At the HSE06 level, Nb3Mo(PO4)6 in R3, #146 shows a max abs(m) in Mo atomic spheres of 1.74 Bohr magnetons.